DFT results

With r²SCAN, we obtain for Rb₂InMnF₆ [P3̄m1] a maximum local spin moment of 4.590 Bohr magnetons.
With PBE, we obtain for Ba2ZnMoO6 [Fm-3m] (at 8 GPa) (remark: doubtful) a static dielectric constant ε_0 of 29.0.
Calculations on CsCNS [Pnma] ((001) biaxial strain, ε_∥ = +1%, ε_⊥ = 0) with PBE+D3(BJ) yield a hole conductivity effective mass (directional harmonic mean) of 5.035 m_e.
With GW (G0W0 from PBE), we obtain for aluminum orthoniobate [P4̄m2] a calculated band-gap energy of 3.57 eV.
Calculations on AlGa₃O₆ [Cm] with PBE yield a V/N of 10.6 Å^3/atom.
With rev-vdW-DF2, we obtain for NiBrI [R3m] (+3% biaxial strain in the (0001) plane) a strain perpendicular to the (0001) plane of -1.921 %.
With TPSS, we obtain for Ag₂CdMnCl₆ [R3] a maximum local spin moment of 4.370 Bohr magnetons.
With PBE+D3(BJ), we obtain for Cd₂AsI [P3m1] a formation enthalpy of -0.28 eV/atom.
With SevenNet-0 (machine-learned potential), we obtain for TaV₂MoSe₆ [R3] a V/N of 20.4 Å^3/atom.
Calculations on Hf₂ZrTiO₈ [P4̄2m] ((001) in-plane biaxial strain of -0.75%) with PET-OMat-S (machine-learned potential) (remark: without LO-TO splitting) yield an ω_max(Γ) of 730 1/cm.
Calculations on Li₈S₃O [Pm3̄m] with PBE yield an effective mass of electrons of 0.47 m_e.
Calculations on TaSTe [R3m] with rev-vdW-DF2 yield a V/N of 23.4 Å^3/atom.
As measured, FePt3 (Cu3Au type, Pm-3m) has an ordered moment of 3.3 μB (for Fe, 0 K, saturation moment). Calculations on FePt₃ [P4/mmm] with SCAN yield an average DOS within approximately ±0.4 eV of the Fermi level of 0.658 states/eV per atom and a maximum local spin moment of 3.571 Bohr magnetons.
Calculations on Sn2GeSiO8 [P-4m2] with LAK (remark: doubtful: it includes the strain energy of another functional's geometry) yield a formation enthalpy of -1.91 eV/atom.
With PBEsol, we obtain for ScTlMo₂O₈ [P3̄m1] (+2.4% strain along [0001], no Poisson relaxation) (remark: doubtful) a hole conductivity effective mass (directional harmonic mean) of 2.551 m_e.
With MACE-MPA-0 (machine-learned potential), we obtain for Ba₂ZrSnO₆ [P4/mmm] a V/N of 15.0 Å^3/atom.
With PW91, we obtain for VWN₂ [R3̄m] (using the TiWN₂ cell parameters) a net magnetization of 0.31 μB per atom.
Calculations on Be₂ZnCdO₄ [Pm] (uniaxial [100] strain of -1%) with PBEsol (remark: doubtful) yield a hole conductivity effective mass (directional harmonic mean) of 0.963 m_e.
With SevenNet-l3i5 (machine-learned potential), we obtain for SnWO₅ [Amm2] a V/N of 14.6 Å^3/atom.
With PET-MAD-S 1.6 (machine-learned potential), we obtain for InScAlN₃ [P3m1] a lowest zone-centre optic mode frequency (negative when imaginary) of 144.4 1/cm.
With PET-OMat-S (machine-learned potential), we obtain for Si₂CGe [P3m1] (uniaxial [112̄0] strain of +1.6%) a V/N of 15.4 Å^3/atom.
Calculations on Al₅P₄As [R3m] (using the Ga₅P₄As cell parameters) with B3LYP yield a calculated E_g (direct) of 3.571 eV.
Calculations on GaAl6P7 [R3m] (+1% uniaxial strain along [1-100]) with PBEsol yield a lattice constant c of 66.14 Å, a ρ_calc of 2.592 g/cc, a mean nearest-neighbor separation of 2.368 Å, a shortest P–neighbor distance in the first coordination shell of 2.361 Å, a longest P bond length in the first coordination shell of 2.377 Å and an average lateral strain of -0.257 %.
Calculations on CoAl3 [Pm-3m] (-1.5% uniaxial strain along [111]) with PBEsol yield a lattice constant a of 3.752 Å, a ρ_calc of 4.400 g/cc, a mean nearest-neighbor separation of 2.636 Å, a shortest Co–neighbor distance in the first coordination shell of 2.636 Å and a longest Co bond length in the first coordination shell of 2.669 Å.
When unstrained CrSi2 (P6222) is measured, the smallest direct gap is 0.67 eV (optical absorption). With PBE, we obtain for C40 chromium disilicide (uniaxial [0001] strain of +1.2%) a calculated E_g (direct) of 0.552 eV.
Calculations on a sheet of germanium(II) sulfide (+1.5% uniaxial strain along the shortest lattice vector) with PBE yield a strain energy of 0.468 meV per atom and a σ_2D (uniaxial, tensile positive) of 0.229 N/m.
Calculations on NbMo₂ [Fmmm] with r²SCAN yield an average DOS within approximately ±0.2 eV of the Fermi level of 0.490 states/eV per atom and a mean carrier speed at the Fermi energy of 8.074 10⁵ m/s.
With PBE, we obtain for a sheet of ZrSSe (using the SnSSe cell parameters) a calculated band-gap energy of 0.86 eV.
Calculations on CuIn2SnO6 [P-6m2] (-1% biaxial strain in the (0001) plane) with r²SCAN yield an average DOS within approximately ±0.2 eV of the Fermi level of 0.092 states/eV per atom, a DOS spin polarization near E_F of -52.15 %, a maximum local spin moment of 0.735 Bohr magnetons, a strain energy of 2.035 meV per atom and an average of the two in-plane principal stresses (tension taken as positive) of -2.578 GPa.
Calculations on MgZn₃O₄ [Cm] (+3% strain along [001], no Poisson relaxation) with PW91 yield a strain energy of 5.924 meV per atom and a uniaxial stress (tension positive) of 5.380 GPa.
With PBE0@PBE, we obtain for In₄Se₃S [P3m1] (under +2.25% shear between [112̄0] and [0001]) a calculated band-gap energy of 1.84 eV.
Calculations on Hg₃SSeTe [P3m1] with Stillinger-Weber (force field) (remark: without LO-TO splitting) yield an ω_max(Γ) of 329 1/cm.